DFT results

DFT-PBEsol predicts that Se substituting for S (site 2 of 3) in InGaS3 (P61) (1 in 18) has a substitution energy of 0.21 eV.

rev-vdW-DF2 predicts that the Mg3PtAu2(101) surface (P4/mmm) (film 9.1 angstroms in thickness) has a calculated VBM–CBM gap of 0.00 eV.